Calculated properties

| crystal | system | theory | remark | result |
|---|---|---|---|---|
| an antiparallel bilayer of GaSe-type AlSe on GaSe in AbbA BaaB stacking | sites lettered from the bottom, anions in capitals, strained to a common lattice | optB86b-vdW | not checked against measurements | electrostatic potential jump from the vacuum below to the vacuum above 30.0 mV; in-plane rigid-layer mode frequency 13.5 cm^-1; rigid-layer breathing mode frequency 28.2 cm^-1 |
| wurtzite zinc(II) oxide | $\mathrm{Cr_{Zn}}$, RTA at 300 K, q = +2, S = 2/2, n$_{def}$ = 1×10²⁰ cm⁻³, without phonon–carrier scattering | HSE06 (partly with r²SCAN force constants) + T-matrix and Boltzmann transport | the same calculation in r2SCAN missed its lab check on dopants that give free carriers; the defect's scattering is probably a little low; leaves out scattering by the defect's spin or reorientation | frequency below which phonons carry 50% of the heat 1.8 THz; phonon MFP Λ at κ$_{cum}$/κ$_{L}$ = 50% 190 nm |